PtAg (No. 59), (0 1 0) facet, 4.7 Å film by rMS-RPBEl (remark: doubtful: it includes the strain energy of another functional's geometry) => surface formation energy 1.16 J/m²
La₅Rh₂Bi (No. 69) by r2SCAN (remark: doubtful: the k-mesh, or the interpolation on it, may be too coarse) => cell length a 11.52 Å, unit-cell parameter b 11.67 Å
MgTiAu₄, slab model of the (010) surface, about 9 Å thick ({001} on the underlying tetragonal axes), with Cu for the outermost Au by PBEsol => work function φ 4.60 eV
Sr₂Rh₅Zn₅ (No. 47), Eu at the Sr position (EuSr) (next to 12 Rh and 6 Zn), 1 in 4 by PBEsol => density of states within about 0.4 eV of the Fermi energy 0.936 states/eV per atom, electron spin polarization in an energy window around EF 34.29 %, total magnetization of the cell 6.724 μ_B, maximum atom-resolved spin moment 6.630 μ_B
B2 uranium antimonide, (1 1 0) facet, 10.4 Å film by MGGAC => density of states within about 0.2 eV of the Fermi energy 0.637 states/eV per atom, electron spin polarization in an energy window around EF 63.37 %, maximum atom-resolved spin moment 2.938 μ_B
ordered InP₀.₄Sb₀.₆ (No. 8), neutral Sb on the In site (SbIn) (site 3 of 5), 40-atom cell, from the pure elements by r2SCAN => ΔEf 1.65 eV
CrIr₅ (No. 189), (10-10) facet, 16.2 Å film by PBEsol => average nearest-neighbor distance ⟨dNN⟩ 2.601 Å, slab thickness d between the centres of the outermost atoms 14.64 Å, closest atom–atom distance 2.545 Å
In₆AlP₆As (No. 1), Si at the P position (SiP) (site 4 of 6), 1 in 12 by r2SCAN => cell length a 4.164 Å, unit-cell parameter b 7.187 Å, c-axis length 12.52 Å, average bond length at the dopant site (4 nearest neighbors) 2.524 Å, volume change per atom 0.762 %
ZrCu₄Al₈ (No. 71), neutral missing Al atom (VAl) (12-fold site), 26-atom cell by r2SCAN => density of states within about 0.4 eV of the Fermi energy 0.266 states/eV per atom
ZnN₆ (No. 1), Ni at the Zn position (NiZn), 1 in 4 by r2SCAN => total magnetization of the cell 2 μ_B, maximum atom-resolved spin moment 1.574 μ_B
ordered Ga₂Se₀.₅S₀.₅Te₂ (No. 8) by HSE06 => volume per atom 29.9 Å³ per atom
Y₅ScSb₆ (No. 12), neutral missing Y atom (VY) (site 1 of 3), 36-atom cell by vdW-DF2 => density of states within about 0.4 eV of the Fermi energy 0.288 states/eV per atom
Sr4Ni3PdIn4 (Pm) by r2SCAN => mean Pd–neighbor distance (9 nearest neighbors) 3.052 Å, mean Ni–neighbor distance (9 nearest neighbors) 3.015 Å
Ag₈Te₂₃SI₈ (No. 1) by HSE06 => calculated maximum gap around the Fermi energy 1.874 eV, calculated E_gap (HOMO-LUMO) 1.874 eV
Sc₃O (No. 167), (10-10) facet, 6.4 Å film by LDA => work function φ 3.10 eV
ScPt₅Pd₂ (No. 139) by r²SCAN+SOC => density of states within about 0.4 eV of the Fermi energy 0.873 states/eV per atom
Ta₃Ru₄Cu (No. 47), neutral B interstitial defect (Bᵢ), 32-atom cell by r2SCAN => largest displacement of a host atom 0.302 Å
Ni₃Pt₅Si₈Ge₈ (No. 139) by PBEsol => incompressibility 141 GPa
Hf2Ti2VN5 (R-3m), neutral Hf-on-V antisite, 40-atom cell, from the pure elements by r2SCAN (remark: doubtful) => ΔEf -1.65 eV
Co₅Ni₂Al₅ (No. 5), neutral missing Co atom (VCo) (next to 2 Al, 8 Co and 2 Ni), 36-atom cell, from the pure elements by PET-OMat-S (machine-learned potential) => ΔEf 1.37 eV
Cr₂InS₄ (No. 141), Sn at the Cr position (SnCr), 1 in 8 by PBEsol+DMFT => largest lasting magnetic moment of any d shell in the paramagnetic regime 3.401 μ_B, largest instantaneous d-shell moment m_inst 3.600 μ_B
anti-ReO3-type sodium nitride, O at the N position (ON), 1 in 8 by WC (remark: doubtful: it includes the strain energy of another functional's geometry) => substitutional energy -4.23 eV
TiMnO₄ (No. 14), P at the O position (PO) (next to 1 Mn and 2 Ti), 1 in 24 by r²SCAN+rVV10 => total magnetization of the cell 1 μ_B, maximum atom-resolved spin moment 3.358 μ_B
Ca₂NiO₄ (No. 227) by r2SCAN => incompressibility 122 GPa
TaW₅Mo₂ (No. 139), neutral missing Mo atom (VMo), 32-atom cell by r2SCAN => density of states within about 0.4 eV of the Fermi energy 0.478 states/eV per atom
hexagonal Ti₃Sn, Pt at the Sn position (PtSn), 1 in 6 by HSE06 (remark: doubtful: it includes the strain energy of another functional's geometry) => substitutional energy -0.51 eV
MnNiF₆ (No. 148), neutral Mn on the Ni site (MnNi), 32-atom cell by r²SCAN+rVV10 => calculated maximum gap around the Fermi energy 0.631 eV, calculated E_gap (HOMO-LUMO) 0.417 eV
BaPtSi₃ (No. 107), (1 0 0) facet, 6.6 Å film by PET-OMAD-S (machine-learned potential) => surface formation energy 0.90 J/m²
Hf2MoPtSi2 (Pmn21), V substituting for Hf (9-fold site), 1 in 8 by r2SCAN => density of states within about 0.4 eV of the Fermi energy 0.495 states/eV per atom
Zr3Co4Ge2Si2 (Immm), neutral Si vacancy, 33-atom cell by r²SCAN+rVV10 => density of states within about 0.4 eV of the Fermi energy 0.681 states/eV per atom
La6CuAuAl6Si4 (P-62m) by r2SCAN => formation energy -0.63 eV/atom
In2AlPAs2 (I-4m2), (100) surface, 6.2 Å film by PBEsol => E_vac − E_VBM 5.11 eV